Calculated properties

Within r2SCAN+D3(BJ)-ATM, Nb₂ScYO₈ (#3) is found to have a formation energy from the elements of -3.41 eV per atom.